First-principles data

the reaction Me-amd* + O* → CH3NC(CH2)NCH3* + OH* on Ru(10-11), Me-amd: N,N'-dimethylacetamidinate by r2SCAN+rVV10//rev-vdW-DF2 (remark: the same calculation in rev-vdW-DF2 missed its lab check; the barrier may be too low, as DFT didn't follow the whole path) -> transition-state energy relative to the separately adsorbed reactants 1.31 eV
the reaction MoF5* + AlH2* → MoF4* + AlH2F* on Mo(110) by r2SCAN+rVV10//rev-vdW-DF2 (remark: the same calculation in rev-vdW-DF2 missed its lab check) -> transition-state energy relative to the separately adsorbed reactants 0.38 eV